Computed values

Q: What does DFT (LDA) give for Ga-substituted wurtzite Al$_{0.67}$Sc$_{0.33}$N (25% cation-site substitution) (stress-free, one quasi-random Al20Sc16Ga12N48 cell, lowest unconstrained path found for polarization reversal in 48 formula units) (remark: not checked against measurements)?
A: The energy barrier for polarization reversal is 67.8 meV per formula unit.

Task: estimate the r²SCAN+rVV10 result for Hf$_{0.5}$Zr$_{0.5}$O$_2$, polar orthorhombic phase (Pca21) ((001) film at +3% biaxial strain, one quasi-random Hf16Zr16O64 cell, uniform polarization reversal with the polar and spacer layers swapping roles) (remark: not checked against measurements; the path passes a structure below both polar states).
Answer: energy barrier for polarization reversal 7.7 meV per formula unit

Q: What does HSE06 on r²SCAN+rVV10 geometries give for polar orthorhombic (Pca21) Hf$_{0.5}$Zr$_{0.5}$O$_2$ with Ca on 3.12% of the cation sites and compensating vacancies on 1.56% of the O sites ((111) film at -3% biaxial strain, one quasi-random Zr16Hf15CaO63 cell, uniform polarization reversal with oxygen crossing the cation planes, through Pbcm) (remark: not checked against measurements)?
A: The energy barrier for polarization reversal is 152.8 meV per formula unit.

Q: What does DFT (LDA) give for polar orthorhombic (space group No. 29) HfO$_2$ co-substituted with Y (6.25% of cation sites) and Ce (3.12% of cation sites) plus compensating O-site vacancies (1.56% of O sites) (stress-free, one quasi-random Hf29Y2CeO63 cell, uniform polarization reversal through the tetragonal structure) (remark: not checked against measurements)?
A: The energy barrier for polarization reversal is 57.1 meV per formula unit, the energy of the switched state relative to the initial state, with the dopant sites unchanged is 27.1 meV per formula unit and the spontaneous polarisation along c, taken as half the switched charge is 49.7 μC/cm2.